Calculated properties

monoclinic RbYAl8 [C2/m], +0.5% biaxial strain in the (010) plane by LDA => computed band gap 0.0 eV